crystal; method; remark; bond strength as the dissociation enthalpy at T = 298 K [kJ/mol]
gas-phase reaction In(CH2tBu)Cl2 → InCl2 + CH2tBu; CCSD(T)//PBE0-D3(BJ); not checked against measurements; 262.8